DFT results

At the GGA-PBEsol level, BaSrZr2O6 (P-6m2, no. 187) shows a V/N of 14.9 Å³/atom. According to r²SCAN, TaNbP4 (P1, no. 1) has a V/N of 16.0 Å³/atom.